crystal & symmetry & method & ρλ figure of merit along the worst transport axis [×10⁻¹⁶ Ω m²] \\
\hline
Cu2SiTe4 & P-42m & r2SCAN+rVV10 & 20.8 \\